Calculated properties

triclinic BaAgW2O8 (P-1) | r²SCAN | Vzz(W): -16.4 ×10²¹ V/m² | quadrupole asymmetry parameter for tungsten: 0.75